Hf2N4VZr [Pmm2, #25] / HSE06 (remark: doubtful: it includes the strain energy of another functional's geometry) / energy of formation: -1.50 eV per atom
Al2BiSbSc2 [I4mm, #107] / r²SCAN / energy of formation: -0.49 eV per atom